Computed values

gas-phase fragmentation of the AlHI2⁻ anion to H⁻ and neutral AlI2
functional: ωB97M-V//ωB97X-D3(BJ)
remark: not checked against measurements
dissociation energy at 0 K: 3.93 eV

amorphous indium gallium zinc oxide with an atomic ratio of In:Ga:Zn = 3:2:1, metal atom (of those within 4 Å) whose 1s level changes most at interstitial H (charge +1)
functional: LAK ΔSCF on r²SCAN geometries
remark: not checked against measurements; a learned potential made the glass; without the cell's charged background, about 0.2 eV higher per unit of positive charge
mean Ga 2p core-level binding-energy shift over 4 Ga sites (relative to the Ga mean in the defect-free film): 0.13 eV
minimum Ga 2p core-level shift (CLS) across 4 Ga sites, referenced to the mean Ga binding energy in the defect-free film: -0.38 eV
Ga 2p core-level binding energy shift relative to the Ga average in the defect-free film (maximum over 4 sites where the atom is Ga): 0.37 eV

Langmuir–Hinshelwood step Al(N(CH3)2)3* + TiI4* → Al(N(CH3)2)3I* + TiI3* on the Al-terminated Al3Ti(110) slab
functional: harmonic transition-state theory on rev-vdW-DF2
remark: this method missed its lab check on barriers; close to its periodic image, so may depend on the cell's size; only an estimate, as no saddle converged
log10 of the forward rate constant in s⁻¹ at 200 °C, per site at unit coverages: 1.2
log10 of the forward rate constant in s⁻¹ at 300 °C, per site at unit coverages: 3.2
log10 of the forward rate constant in s⁻¹ at 400 °C, per site at unit coverages: 4.7
common logarithm of the rate constant of the back reaction in s⁻¹ per site, at 300 °C and unit coverages: 7.3

Σ3 (112)[1-10] symmetric tilt grain boundary of CsCl-structured NiAl with substitutional Mg on Ni sites, solute concentration per unit boundary area: 1.24 nm⁻²
functional: r2SCAN meta-GGA
minimum Mg-Ni distance: 2.44 Å
minimum Mg-Al distance: 2.58 Å
GB expansion along the plane normal, referenced to the clean GB: 0.05 Å

hydroxylated monoclinic HfO2(-111) surface (2.3 terminal OH/nm², 2.3 bridging OH/nm²), Cl atom (in Cl3Zr; bonded to Zr) of the adsorbed product of the step O-H* + ZrCl4 → O-ZrCl3* + HCl, coverage = 0.76/nm2
functional: r²SCAN ΔSCF on r²SCAN+rVV10 geometries
remark: not checked against measurements; the product may have lower forms
EB(Cl 2p3/2) − EB(Cl 2p3/2, Cl bonded to Zr in ZrCl4 gas): -2.26 eV
initial-state component of the Cl 2p3/2 binding energy shift with respect to Cl bound to Zr in gaseous ZrCl4: -1.29 eV
final-state effect on the Cl 2p3/2 core-electron binding energy shift from Cl bonded to Zr in gaseous ZrCl4: -0.97 eV

shorted thin-film capacitor of wurtzite-structured Al0.75Sc0.25N(0001) with Ta-terminated TaN(111) as top and bottom electrodes, tFE = 8 cation layers, ordered alloy (minority-cation zigzag chains), B1-TaN strained to match the FE, single domain, abrupt electrode/FE interfaces
functional: PBEsol on r²SCAN+rVV10 geometries
remark: not checked against measurements; an electrode reconstructed
electric field across the film thickness (negative when opposing the polarisation): 1.1 MV/cm

Ru(0001), with a quarter layer of O in hcp hollows (2×2), C atom (bonded to H, 2 C and Ru, and to Ru of the surface) of intact adsorbed Ru(EtCp)2, coverage 0.99 per nm²
functional: r²SCAN ΔSCF on r²SCAN+rVV10 geometries
remark: its lab check passed, but had no case like this
binding energy Eb of the carbon 1s level with respect to the Fermi energy after calibration to one experimental line: 284.45 eV

amorphous Ga-Zn oxide (Ga:Zn = 1:5), Zn atom (bonded to 3 O; to 4 O without the defect; 1.92 Å from the defect) at an O vacancy (charge 0; the missing O was bonded to 4 Zn; nearest metals Zn at 1.4 Å, Zn at 1.9 Å, Zn at 1.9 Å, Ga at 3.3 Å and Zn at 3.5 Å)
functional: LAK on r²SCAN geometries
remark: such values missed their lab check; a learned potential made the glass
⁶⁷Zn quadrupole coupling constant (C_Q): 9.7 MHz

loss of one H atom from adsorbed CH3C(CH2)N to the Mo(111) surface, leaving CH3C(CH)N* and H*
functional: harmonic transition-state theory on r²SCAN+rVV10//rev-vdW-DF2
remark: the same calculation in rev-vdW-DF2 missed its lab check on barriers
log10 of the rate constant of the forward reaction in s⁻¹ at 200 °C: 11.1
log10 of the rate constant of the forward reaction in s⁻¹ at 300 °C: 11.5
log10 of the rate constant of the forward reaction in s⁻¹ at 400 °C: 11.8
common logarithm of the rate constant of the back reaction in s⁻¹ per site, at 300 °C and unit coverages: 4.2

amorphous Al2O3, reaction Al-O + H2 → Al-H + H-O of one molecule with one Al-O bond, at one 1.79 Å bond picked as typical, with the attacked Al bonded to 5 O, and the leaving O to 3 Al at angles of 121° and 129° to the bond
functional: r²SCAN+rVV10
remark: barely checked against measurements; a learned potential made the glass; probably about 0.2 eV too low, to judge by coupled cluster on molecules; the search is unsure in glasses with a metal; the attacked bond doesn't fully break; a higher saddle may lie on the way
TS energy (relative to the isolated molecule and bare glass): 2.66 eV

amorphous indium gallium zinc oxide with an atomic ratio of In:Ga:Zn = 1:1:2, Ga atom (bonded to 4 O at 1.82 to 1.86 Å), non-defective cell, melt-quench realization 1
functional: LAK on r²SCAN geometries
remark: such values missed their lab check; a learned potential made the glass
quadrupole interaction constant C_Q of the ⁷¹Ga nucleus: 11.3 MHz

the aqueous half-reaction [Ru(C6H4O2)(H2O)4]⁺ + e⁻ ⇌ [Ru(C6H4O2)(H2O)4], ligand, in any protonation state: catecholate
functional: r²SCAN-D4/SMD//B3LYP-D4 with 12 explicit outer waters
remark: the method's mean absolute error on like measurements is 0.30 V
standard half-cell reduction potential versus SHE: -0.65 V